Calculated properties

YIn6, (100) film, about 10 Å thick, with Sn for the outermost In | r²SCAN | average DOS within approximately ±0.2 eV of the Fermi level: 0.460 states/eV per atom
NiSe [P63/m], (0001) surface, 7.5 Å film | GAM | average DOS within approximately ±0.2 eV of the Fermi level: 0.837 states/eV per atom